{"formula": "β-ZrF4(-111)", "case": "ligand transfer F* + TiCl4 → Cl* + TiFCl3, which hands Cl to a top Zr atom (originally bonded to 6 F), 1.80 nm² cell", "xc": "r2SCAN+rVV10", "Bader charge of the reacting Zr atom at the transition state [e]": 2.83, "Bader charge of the reacting F atom at the transition state [e]": -0.69, "Bader charge of the reacting Ti atom at the transition state [e]": 2.12, "Bader charge of the reacting Cl atom at the transition state [e]": -0.61}